First-principles data

Task: estimate the HSE06@PBE result for BaSi6N8 (space group Imm2) (under biaxial strain of -0.5% in the (100) plane).
Answer: calculated electronic band gap 4.60 eV